DFT results

crystal, symmetry, case, method, remark, maximum zone-center phonon frequency (no LO-TO splitting) [cm-1]
LiZnN (lithium zinc nitride), F-43m, -, PET-OMAD-S (machine-learned potential), without LO-TO splitting, 479
RbLiWO4 (rubidium lithium tungsten oxide), I-4, -2.4% uniaxial deformation along [001], DFT-LDA, without LO-TO splitting, 959